Crystal & Symmetry & Functional & Calculated direct band gap [eV] & Calculated E$_{g}$^SOC [eV] \\
\hline
BaB$_{2}$S$_{4}$ & Cc, monoclinic & HSE06 & 3.78 & 3.68 \\